free-standing (101) slab of tetragonal (P42/nmc) HfO<sub>2</sub> with 6 cation layers, orientation given for a 3.6 × 3.6 × 5.2 Å bulk cell, uncapped, neodymium doping in the outermost cation plane, 2 Nd in place of Hf with 1 oxygen vacancy per 45 Å² cell / r2SCAN on r2SCAN+rVV10 geometries (remark: the same calculation in r2SCAN+rVV10 missed its lab check; the doped film is only metastable; includes the doped film's leaving its phase with the dopants in the middle) / segregation energy from the film's middle (negative if favorable): -0.367 eV per Nd